{"formula": "InCu2BiSb2", "sg": "R3m", "xc": "PET-OMat-S (machine-learned potential)", "V/N [Å³ per atom]": 24.2}